DFT results

crystal & space group & system & functional & remark & substitution energy E$_{sub}$ [eV] \\
\hline
MgHgZn2Se4 & I-42m & Ag substituting for Zn, 1 in 8 & DFT-PBEsol & - & 1.85 \\
ZrY$_3$As$_4$ & No. 65 & Ge-on-As substitution (next to 4 Y and 2 Zr), 1 out of 16 & DFT (r2SCAN) & - & 1.31 \\
ordered ZnS$_{0.5}$Se$_{0.25}$Te$_{0.25}$ & No. 6 & As-on-S substitution (site 1 of 2), biaxially strained by -2.4% in the (001) plane ({10-10} in parent hexagonal indices), 1 out of 8 replaced & MACE-MPA-0+D3(BJ) (machine-learned potential) & - & 1.78 \\
wurtzstannite SnZnCu$_2$S$_4$ & - & In-on-Zn substitution, 1 out of 4 & MACE-MPA-0 (machine-learned potential) & - & 0.52 \\
Cu5Si2S7 & P1 & Ag substituting for Cu (site 3 of 3), 1 in 10 & vdW-DF2 & doubtful: it includes the strain energy of another functional's geometry & 0.44 \\
Zr2MnIr2NiAl2 & P-4m2 & Ta substituting for Zr, 1 in 8 & PET-OMat-S (machine-learned potential) & - & 0.17 \\
rutile NiF2 & P42/mnm & Sb substituting for Ni, 1 in 8 & DFT (r2SCAN) & doubtful & 3.03 \\
Al$_{12}$V & No. 204 & Ge-on-Al substitution, 1 out of 24 & PET-OMat-S (machine-learned potential) & - & 0.15 \\
PtLaSi$_2$ & No. 15 & Ni-on-Si substitution (3-fold site), 1 out of 16 & DFT-PBEsol & - & 0.90 \\
ZnPt$_2$MgSr & No. 119 & Ca-on-Sr substitution, 1 out of 5 & hybrid DFT (HSE06) & - & -0.01 \\
ordered BeS$_{0.5}$Se$_{0.5}$ & No. 115 & As-on-S substitution, 1 out of 16 & DFT (r2SCAN) & - & 3.31 \\
Zr$_2$ScBa$_3$O$_9$ & No. 164 & Ca-on-Ba substitution (site 2 of 2), 1 out of 6 & DFT-PBEsol & - & 0.60 \\
W$_2$Ba$_3$O$_9$ & No. 167 & Se-on-W substitution, 1 out of 4 & hybrid DFT (HSE06) & doubtful & 6.67 \\
AgAuHf & No. 129 & Ga-on-Au substitution, 1 out of 8 & MS-B86bl & doubtful: it includes the strain energy of another functional's geometry & 0.61 \\
NiSeO4 & Cmcm & Te substituting for Se, 1 in 6 & SCAN+rVV10 & doubtful: it includes the strain energy of another functional's geometry & -0.22 \\
CrTa$_2$B$_2$ & No. 127 & Ga-on-B substitution, 1 out of 12 & r2SCAN-L & doubtful: it includes the strain energy of another functional's geometry & 2.86 \\
SnMgPAs & No. 24 & Ga-on-Sn substitution, 1 out of 8 & hybrid DFT (HSE06) & doubtful: it includes the strain energy of another functional's geometry & 0.65 \\
AlGaPdRu & No. 47 & Cd-on-Ga substitution, 1 out of 8 & DFT (r2SCAN) & - & 1.02 \\
ordered Sn$_{0.3}$Ge$_{0.1}$Si$_{0.6}$ & No. 8 & Pb-on-Sn substitution (site 1 of 3), 1 out of 9 & DFT-PBEsol & - & 0.61 \\
CuSbS & No. 62 & Bi-on-Sb substitution, 1 out of 8 & SevenNet-0 (machine-learned potential) & - & 0.07 \\
chalcopyrite SnCdAs$_2$ & No. 122 & In-on-Sn substitution, 1 out of 8 & DFT (LDA) & doubtful & 0.26 \\
Al$_7$NiRu$_6$ & No. 148 & Ge-on-Al substitution (next to 1 Ni and 7 Ru), 1 out of 14 & SOGGA & doubtful: it includes the strain energy of another functional's geometry & 0.13 \\
Ge$_2$SnTe$_4$ & No. 2 & Bi-on-Ge substitution, 1 out of 10 & optB86b-vdW & doubtful: it includes the strain energy of another functional's geometry & -0.16 \\
orthorhombic perovskite SnCdO$_3$ & - & Au-on-Cd substitution, 1 out of 8 & SevenNet-l3i5+D3(BJ) (machine-learned potential) & - & 3.70 \\